Compound & Case & Functional & Remark & Adsorption energy of the intact molecule, negative when bound [eV] \\
\hline
amorphous SiO2 with 4.1 OH per nm² & Mo(C6H6)2 adsorbed on a full inhibitor layer of (dimethylamino)trimethylsilane (bound by SiMe3(NMe2) + H* → SiC3H9* + C2H7N; 2.8 per nm²), 1.45 nm² cell & optB88-vdW//r2SCAN+rVV10 & not checked against measurements; a structure isn't fully relaxed; one patch of a glass that a learned potential made; the slab has a lower form & -0.81 \\
NH2/NH-terminated amorphous Si3N4 (4.3 NH2/nm², 4.3 NH/nm²) & tetrakis(dimethylamido)titanium adsorbed on a full inhibitor layer of acetylacetone (enol) (bound by Hacac + NH2* → C5H7O2* + NH3; 3.4 per nm²), less one molecule per cell,, 1.16 nm² cell & rev-vdW-DF2//r2SCAN+rVV10 & not checked against measurements; one patch of a glass that a learned potential made; the slab has a lower form & -0.50 \\